First-principles data

With r²SCAN, we obtain for the (110) facet of cubic SiO$_2$ (silicon dioxide) in I$\bar{4}$3m, no. 217 (terminated by half a layer of O, with 2 Si beneath) a height of occupied surface states above the valence-band maximum (VBM) of 3.35 eV, a depth of empty surface states below the conduction band minimum of 0.75 eV and an isotropic surface stress f (tensile positive) of 0.1 N/m. With r²SCAN+rVV10, we obtain for orthorhombic Hf(SO$_4$)$_2$·4H$_2$O in Fddd, no. 70 a NN H–O separation of 0.98 Å, a NN S–O separation of 1.47 Å and a NN Hf–O separation of 2.16 Å. Calculations on a neutral missing titanium atom (v$_{Ti}$) in hexagonal Ti$_5$CuSb$_3$ in P6$_3$/mcm, no. 193 (6g site at (0.27, 0, 0.25), under Ti-rich conditions) with r²SCAN yield an unrelaxed defect formation energy of 1.81 eV and a change in total magnetization of 0.0 Bohr magnetons. Calculations on antisite selenium on the gallium sublattice (Se$_{Ga}$) in defect chalcopyrite zinc gallium selenide in I$\bar{4}$, no. 82 (2b (0, 0, 0.5)) with r²SCAN with HSE06 band edges (remark: further charges may be stable) yield a number of unpaired electrons per defect of charge +1 of 0.00, a number of unpaired electrons per defect of charge 0 of 1, a number of unpaired electrons per defect of charge -1 of 0.00 and a number of unpaired electrons per defect of charge -3 of 0.00.